First-principles data

crystal	functional	remark	refractive index	birefringence	measured
olivine-type Al2BeO4	DFT-LDA	of the electrons alone, at long wavelengths	1.78	0.00769	refractive index = 1.745 (chrysoberyl, at 589 nm), size of the birefringence = 0.009 (chrysoberyl, single crystal, natural gem)